Calculated properties

HSEsol predicts that monoclinic Pd2Ni3In2 [C2/m] ([100], [010] shear strain component = +3%) has an electronic density of states near the Fermi level (within about 0.2 eV) of 0.377 states/eV per atom, a strain energy of 2.422 meV/atom and a τ_shear of 1.952 GPa.
PBEsol predicts that tetragonal TiCo4Ge3 [I4/mmm] has an electronic density of states near the Fermi level (within about 0.2 eV) of 0.908 states/eV per atom, a near-EF spin polarization of -47.66 % and a maximum site-projected spin moment of 0.695 Bohr magnetons.
TM predicts that tetragonal Sr2Zn3Ga4Si [P-4m2] has an electronic density of states near the Fermi level (within about 0.2 eV) of 0.301 states/eV per atom.
optPBE-vdW predicts that tetragonal Sr2Zn4Ga3Sn [P-4m2] (+2.4% biaxial strain parallel to (110)) has an electronic density of states near the Fermi level (within about 0.2 eV) of 0.360 states/eV per atom.
v2-sregTM gives tetragonal SrLaRu2Ge2 [P4mm] ([100], [001] shear strain component = +6.75%) an electronic density of states near the Fermi level (within about 0.2 eV) of 0.739 states/eV per atom.
vdW-DF2 predicts that tetragonal Sc5PdGe4 [P4/mmm] has an electronic density of states near the Fermi level (within about 0.2 eV) of 0.908 states/eV per atom.
PBEsol predicts that tetragonal Pd7Al [I4/mmm] (+0.8% biaxial strain parallel to (001)) has an electronic density of states near the Fermi level (within about 0.2 eV) of 1.138 states/eV per atom and a ⟨σ∥⟩ (tension positive) of 1.241 GPa.
BEEF-vdW predicts that cubic ZrRuCo4 [F-43m] (-1% biaxial strain parallel to (001)) has an electronic density of states near the Fermi level (within about 0.2 eV) of 1.066 states/eV per atom, a near-EF spin polarization of -62.09 % and a maximum site-projected spin moment of 1.470 Bohr magnetons.
r2SCAN+rVV10 gives α-WB an electronic density of states near the Fermi level (within about 0.2 eV) of 0.278 states/eV per atom.
PBEsol predicts that tetragonal PbNiBiF [P4/nmm] (-0.75% [001] uniaxial strain) (remark: doubtful: the k-mesh, or the interpolation on it, may be too coarse) has an electronic density of states near the Fermi level (within about 0.2 eV) of 0.639 states/eV per atom.
r2SCAN-L gives monoclinic Pt4BSi [C2/m] an electronic density of states near the Fermi level (within about 0.2 eV) of 0.147 states/eV per atom.
HSE06 gives trigonal In2AlSbAs2 [P-3m1] an electronic density of states near the Fermi level (within about 0.2 eV) of 0.347 states/eV per atom.